Computed values

The band of the bend of OH bonded to Si (mixed with the Si-O stretch of OH bonded to Si; motion of the slab's own bonds; the lower in wavenumber of 2 such; 2 modes per cell) at the reacting site before the step Zn-O-H* + HfCl4 → Zn-O-HfCl3* + HCl (earlier: ZnMe2 binds at O-H and loses Me as CH4, then H2O replaces the grafted group's Me with OH, releasing CH4) on hydroxylated α-cristobalite SiO2(101) (single silanols, 4.9 OH/nm²) (1.6 nm² surface cell) was studied in GGA-PBEsol (remark: not checked against measurements; rough, from few k-points), where its integrated IR absorption intensity per cell, summed over both in-plane polarisations equals 220 km/mol.